Simulation summary

crystal	space group	case	method	result
GeMn2MoO7	Cm	ε_biax = -3% in the (001) plane	PET-OMat-S (machine-learned potential)	strain energy 11.85 meV per atom; average in-plane stress (tensile positive) -4.583 GPa
Pt3ZnO6	Cmmm	+1% uniaxial strain along [100]	r2SCAN meta-GGA	strain energy 0.922 meV per atom; tension-positive uniaxial stress 2.741 GPa